DFT results

| Compound | Symmetry | System | Method | Remark | Solute-vacancy binding energy (positive if they attract) [eV] |
|---|---|---|---|---|---|
| RuTi | Pm-3m | vacancy-mediated migration of Nb, on Ru's site, paired with a vacancy of Ru | optB86b-vdW on r2SCAN geometries | not checked against measurements; a structure wasn't relaxed in its final electronic state | -0.09 |
| Ti2AlN | P63/mmc | vacancy-mediated migration of Pd, on Al's site, paired with a vacancy of Al | RPBE on r2SCAN geometries | not checked against measurements | -0.04 |
| TiC | Fm-3m | vacancy-mediated migration of Y, on Ti's site, paired with a vacancy of Ti | PBEsol on r2SCAN geometries | not checked against measurements | 1.05 |
| Ta2AlC | P63/mmc | vacancy-mediated migration of Sb, on Al's site, paired with a vacancy of Al | RPBE on r2SCAN geometries | not checked against measurements | 0.45 |
| IrSi | Pnma | Ru migration by the vacancy mechanism, on Ir's site, paired with a vacancy of Ir, axes b < a < c | r2SCAN | not checked against measurements | 0.03 |
| RhSi | Pnma | vacancy-mediated migration of La, on Si's site, paired with a vacancy of Si, axes b < a < c | RPBE on r2SCAN geometries | not checked against measurements; may not be converged with the cell's size; the host rearranges differently round the pair and the lone vacancy | 1.88 |
| MoC | P-6m2 | vacancy-mediated migration of Ni, on C's site, paired with a vacancy of C | RPBE on r2SCAN geometries | not checked against measurements | 0.27 |
| ZrSi2 | Cmcm | vacancy-mediated migration of Os, on Zr's site, paired with a vacancy of Zr, axes c < a < b | PBEsol on r2SCAN geometries | not checked against measurements | -0.02 |
| AuAl2 | Fm-3m | vacancy-mediated migration of Sc, on Al's site, paired with a vacancy of Al | optB86b-vdW on r2SCAN geometries | not checked against measurements | 0.12 |
| ZrC | Fm-3m | vacancy-mediated migration of Y, on Zr's site, paired with a vacancy of Zr | r2SCAN | not checked against measurements | 0.67 |
| VN | P-6m2 | Y migration by the vacancy mechanism, on V's site, paired with a vacancy of V | PBEsol on r2SCAN geometries | not checked against measurements; a structure wasn't relaxed in its final electronic state | 1.40 |
| NbSi2 | P6222 | vacancy-mediated migration of Os, on Nb's site, paired with a vacancy of Nb | r2SCAN | not checked against measurements | 0.48 |
| TaN | P-62m | Re migration by the vacancy mechanism, on Ta's site, paired with a vacancy of Ta | RPBE on r2SCAN geometries | not checked against measurements; may not be converged with the cell's size | 0.66 |
| IrAl | Pm-3m | vacancy-mediated migration of Zn, on Ir's site, paired with a vacancy of Ir | r2SCAN | not checked against measurements; the ideal crystal is unstable in this method | 0.00 |
| Ru2Al3 | I4/mmm | vacancy-mediated migration of Ir, on Al's site, paired with a vacancy of Al | RPBE on r2SCAN geometries | not checked against measurements; the host rearranges differently round the pair and the lone vacancy; in the lowest pair an atom of Ru has filled the Al vacancy and left its own site empty | 0.75 |
| WSi2 | I4/mmm | vacancy-mediated migration of Ir, on W's site, paired with a vacancy of W | optB86b-vdW on r2SCAN geometries | not checked against measurements; may not be converged with the cell's size | 0.28 |
| MoN | Pnma | vacancy-mediated migration of Ge, on Mo's site, paired with a vacancy of Mo, axes b < c < a | RPBE on r2SCAN geometries | not checked against measurements; the perfect host can distort, which makes this less sure; a structure wasn't relaxed in its final electronic state | 0.84 |
| V2N | P-31m | vacancy-mediated migration of Mo, on V's site, paired with a vacancy of V | PBEsol on r2SCAN geometries | not checked against measurements | 0.23 |
| ScAl | Pm-3m | vacancy-mediated migration of Pt, on Sc's site, paired with a vacancy of Sc | PBEsol on r2SCAN geometries | not checked against measurements; may not be converged with the cell's size | 0.11 |
| Mo2C | Pbcn | vacancy-mediated migration of Mn, on Mo's site, paired with a vacancy of Mo, axes a < c < b | PBEsol on r2SCAN geometries | not checked against measurements | 0.21 |
| TiSi | Pnma | vacancy-mediated migration of Be, on Si's site, paired with a vacancy of Si, axes b < c < a | optB86b-vdW on r2SCAN geometries | not checked against measurements | -0.07 |
| NbC | Fm-3m | vacancy-mediated migration of Li, on Nb's site, paired with a vacancy of Nb | PBEsol on r2SCAN geometries | not checked against measurements; the ideal crystal is unstable in this method; may not be converged with the cell's size | -0.26 |
| Pd2Si | P-62m | vacancy-mediated migration of Ta, on Pd's site, paired with a vacancy of Pd | PBEsol on r2SCAN geometries | not checked against measurements | 0.14 |
| Ta2C | P-3m1 | vacancy-mediated migration of Sc, on Ta's site, paired with a vacancy of Ta | r2SCAN | not checked against measurements | 0.42 |